r2SCAN+rVV10 gives a surface Ru atom (bonded to 4 H and 9 Ru; 0.1 Å above the adsorbate-free surface's top heavy atom) beside intact adsorbed NH2 on ruthenium (0001) bearing a complete H adlayer in the fcc positions (coverage 0.99 per nm²) (remark: at best metastable, as a reacted form is lower; a bond of the surface opens) a shortest Ru–H bond length of 1.60 Å, a longest Ru-H bond distance of 1.81 Å, a shortest Ru–Ru bond length of 2.72 Å and a d_max(Ru–Ru) of 2.73 Å.